Calculated properties

| compound | symmetry | method | ion-clamped dielectric constant from the r2SCAN meta-GGA |
|---|---|---|---|
| CuLiGe2Te3 | Cm, no. 8 | r2SCAN, on the structure from HSE06 | 21.81 |